Compound	Symmetry	Case	Theory	Remark	Result
intermetallic Au2Al	-	(110) film, roughly 10 angstroms thick	DFT-PBEsol	-	vacuum work function 4.69 eV
(010) intermetallic LaYNiCu surface	No. 38	film 7.5 angstroms in thickness	DFT-PBEsol	-	surface energy 1.19 J/m²
Ti3SiO8	Pm	Bi substituting for Ti (site 3 of 3), 1 in 6	WC	-	total magnetization of the cell 1 Bohr magnetons; max. atomic spin moment ms 0.174 Bohr magnetons
RuOsTe4 (ruthenium osmium telluride)	No. 10	V(Ru)⁰, relative to the pure elements, supercell of 24 atoms	r2SCAN+rVV10	doubtful: it includes the strain energy of another functional's geometry	E_form 2.21 eV
B2 MnPd	-	Ag(Pd), sublattice concentration 1/16	HSE03	-	density of states within about 0.4 eV of the Fermi energy 0.384 states/eV per atom; total magnetization of the cell 0.000 Bohr magnetons
CsRbK2Cl4 (cesium rubidium potassium chloride)	No. 10	Cl(i)⁰, supercell of 32 atoms	DFT-r2SCAN	-	total magnetization of the cell 1 Bohr magnetons; max. atomic spin moment ms 0.482 Bohr magnetons
K2BaMnV2O8	No. 164	Ba(K)⁰, supercell of 28 atoms	HISS	doubtful	calculated widest DOS gap near the Fermi level EF 2.921 eV
NaBaIrH6 (sodium barium iridium hydride)	No. 216	-	DFT-HSE06	-	calculated widest DOS gap near the Fermi level EF 4.500 eV; calculated ε(lowest unoccupied) − ε(highest occupied) 4.500 eV
Ge4Bi3InTe10	No. 6	V(Ge)⁰ (site 2 of 4), relative to the pure elements, supercell of 36 atoms	r2SCAN+rVV10	-	E_form 0.80 eV
BeZn3S2Se2	No. 35	-	HSEsol	-	calculated widest DOS gap near the Fermi level EF 3.126 eV; calculated ε(lowest unoccupied) − ε(highest occupied) 3.126 eV
CuSnSbSe3	No. 11	-	DFT-HSE06	-	calculated smallest direct gap 0.854 eV
intermetallic GdPdTl	No. 189	-	DFT-r2SCAN	-	magnetization M 2.49 μB/atom
SrO3 (strontium oxide)	No. 41	(100) surface plane, film 11.7 angstroms in thickness	DFT-HSE06	-	mean nearest-neighbour (NN) spacing 1.694 Å; slab thickness d between the centres of the outermost atoms 10.39 Å; separation of the closest pair of atoms 1.419 Å
(100) intermetallic WCo3 surface	No. 59	film 4.0 angstroms in thickness	DFT-HSE06	-	vacuum work function 4.88 eV
intermetallic NbFe2Pd	No. 123	-	PBEsol+DMFT	-	maximum dynamically screened moment of a d shell in the paramagnetic state 1.226 Bohr magnetons; largest instantaneous d-electron local moment 2.116 Bohr magnetons
Zr6SiSb2	No. 189	-	DFT-PBEsol	-	atomic volume 21.1 Å3/atom